- tetragonal Mg3VRh4 (space group P4/mmm): HSE06 (remark: doubtful: it includes the strain energy of another functional's geometry) ΔEf -0.64 eV per atom